Simulation summary

Calculations on the formation of [Ba(C<sub>2</sub>H<sub>4</sub>NO<sub>2</sub>)(H<sub>2</sub>O)<sub>8</sub>]⁺ from [Ba(H<sub>2</sub>O)<sub>9</sub>]²⁺ and C<sub>2</sub>H<sub>4</sub>NO<sub>2</sub>⁻ with release of H<sub>2</sub>O in aqueous solution (ligand, in any protonation state: glycinate) with LC-ωPBE-D3(BJ)/SMD//B3LYP-D4 with no outer waters (remark: the same calculation in ωB97M-V/SMD missed its lab check; the method's mean absolute error on like measurements is 10.4 log units) yield a log10 K<sub>assoc</sub> at T = 25 °C of 2.7.
Calculations on the aqueous equilibrium [Cu(NO3)2(H2O)4] + NO3⁻ ⇌ [Cu(NO3)3(H2O)2]⁻ + 2 H2O (ligand, in any protonation state: nitrate) with LC-ωPBE-D3(BJ)/SMD//B3LYP-D4 with no outer waters (remark: the same calculation in ωB97M-V/SMD missed its lab check; the method's mean absolute error on like measurements is 10.4 log units) yield a log10 K<sub>assoc</sub> at T = 25 °C of 2.6.